formula  method  remark  thermochemical threshold Eth(0 K) [eV]
gas-phase dissociative electron attachment e⁻ + TiCl3(OMe) → TiCl3 + OCH3⁻  r2SCAN-D4//ωB97X-D3(BJ)  not checked against measurements  2.77
gas-phase negative ion formation via e⁻ + RuF4 → RuF3 + F⁻  ωB97M-V//ωB97X-D3(BJ)  not checked against measurements  -0.06